First-principles data

Task: estimate the r2SCAN meta-GGA result for Ir5Al4Ge (P4/mmm) (+1% uniaxial strain along [110]).
Answer: lowest ω_opt(Γ) (< 0 if imaginary) 17.56 cm⁻¹

Q: What does PET-OMAD-S (machine-learned potential) give for In2GaAlAs4 (Cm) (on the lattice of In2GaAlSb4)?
A: The lowest ω_opt(Γ) (< 0 if imaginary) is 57.21 cm⁻¹.